Computed values

## CuAgIn4Sn4 [Amm2]
PET-OMAD-S (machine-learned potential) results
remark: doubtful: the cell and its end members may not have kept one structure
enthalpy of mixing ΔH_mix from the Fmm2 end members AgIn2Sn2 and CuIn2Sn2: 9.954 meV atom⁻¹